When C2H4N2S2 (No. 14) (at 4 GPa) is calculated with r2SCAN+D3(BJ), the lowest optical-branch frequency at the BZ center (negative for an imaginary mode) is 90.36 cm^-1. When Pb3BeS4 (No. 215) is calculated with vdW-DF2, the lowest optical-branch frequency at the BZ center (negative for an imaginary mode) is 34.09 cm^-1. We ran MACE-MPA-0 (machine-learned potential) on PtSr2O4 (No. 65) and found that its lowest optical-branch frequency at the BZ center (negative for an imaginary mode) is 86.59 cm^-1. When In4Nb2Ca (No. 139) is calculated with PBEsol, the lowest optical-branch frequency at the BZ center (negative for an imaginary mode) is 73.26 cm^-1. When Bi3Ba2Au8Sb (No. 6) is calculated with PET-MAD-S 1.6 (machine-learned potential) (remark: doubtful: it relaxed to a cell whose proportions differ from the given one's by over 8%), the lowest optical-branch frequency at the BZ center (negative for an imaginary mode) is 18.49 cm^-1. We ran PET-OMat-S (machine-learned potential) on CaScPb6 (P4/mmm) and found that its lowest optical-branch frequency at the BZ center (negative for an imaginary mode) is 40.78 cm^-1. We ran PET-OMat-S (machine-learned potential) on C15 Co2Y and found that its lowest optical-branch frequency at the BZ center (negative for an imaginary mode) is 114.3 cm^-1. We ran PBEsol on Cu2VZrSi4 (No. 99) and found that its lowest optical-branch frequency at the BZ center (negative for an imaginary mode) is 142.9 cm^-1. When Hf3MgN (No. 221) is calculated with PBEsol, the lowest optical-branch frequency at the BZ center (negative for an imaginary mode) is 131.1 cm^-1. When COS (R3m) (at 3 GPa) is calculated with optB88-vdW, the lowest optical-branch frequency at the BZ center (negative for an imaginary mode) is 164.1 cm^-1. When Ni2Fe3Mn2 (No. 107) is calculated with PBEsol (remark: doubtful), the lowest optical-branch frequency at the BZ center (negative for an imaginary mode) is 100.0 cm^-1. When ZnAuZr6 (No. 200) is calculated with PET-OMat-S (machine-learned potential), the lowest optical-branch frequency at the BZ center (negative for an imaginary mode) is 95.29 cm^-1.